r2SCAN meta-GGA gives CaPdCd in Pnma, No. 62 a phonon energy below which half of the resistivity at 77 K lies of 9.2 meV.

r2SCAN+U gives YVO3 in Pnma, No. 62 a mean phonon frequency (Y) of 181 cm-1, a mean phonon frequency (V) of 310 cm-1 and a mean phonon frequency (O) of 434 cm-1.